Simulation summary

| crystal | space group | system | theory | result |
|---|---|---|---|---|
| gallium mononitride (GaN) | - | beryllium–oxygen complex (BeGa–ON), defect charge 0, point group C3v | DFT-r2SCAN | ⟨d(Be–N)⟩ over 3 N neighbors of the defect Be 1.735 Å; ⟨d(O–Ga)⟩ over 3 Ga neighbors of the defect O 1.958 Å; total spin moment m_spin 0 Bohr magnetons |
| wurtzite AlN | P63mc | Be on Al's site next to Mg on Al's site, charge 0, C1 symmetry | PBEsol at r²SCAN's lattice | ⟨d(Be–N)⟩ over 3 N neighbors of the defect Be 1.713 Å |